At the HSE06+D3 level, AgNCO (space group Cmcm) (remark: doubtful: it relaxed to a cell whose proportions differ from the given one's by over 8%) shows a volume of 15.9 Å³/atom.